r2SCAN+rVV10 gives rhombohedral As8S3 (R-3m) an E_f of -0.03 eV atom⁻¹.
revTPSS predicts that tetragonal MoPd7 (I4/mmm) has an E_f of -0.08 eV atom⁻¹.